* AuTlI₃ in C2/m: r²SCAN+rVV10 theoretical smallest direct gap including spin–orbit coupling (SOC) 0.69 eV
* SnSc₆Ge₂Se₃ in C2/m: r²SCAN imaginary part of the dielectric constant due to interband transitions at 0.5 eV 19, imaginary part of the dielectric constant due to interband transitions at 0.75 eV 16, imaginary part of the dielectric constant due to interband transitions at 1 eV 16, imaginary part of the dielectric constant due to interband transitions at 1.25 eV 16, imaginary part of the dielectric constant due to interband transitions at 1.5 eV 18, imaginary part of the dielectric constant due to interband transitions at 2 eV 14